CaHf(AsO4)2 (C2/m, No. 12)
functional: DFT-r2SCAN
gap slope with pressure: 12.0 meV/GPa
calculated gap slope with log volume: -0.63 eV
calculated least direct gap slope with log volume: -0.49 eV
hydrostatic bulk modulus: 52.1 GPa

AlTi4Te8 (F-43m, No. 216)
functional: r2SCAN+rVV10
gap slope with pressure: -20.6 meV/GPa
calculated gap slope with log volume: 1.00 eV
calculated least direct gap slope with log volume: 1.15 eV
log moment slope with log volume: 0.56
hydrostatic bulk modulus: 48.6 GPa